Simulation summary

compound  space group  functional  specific isochoric heat capacity cv at T = 298 K [J g⁻¹ K⁻¹]
Cu2InAlSe4  I-42m  r²SCAN  0.320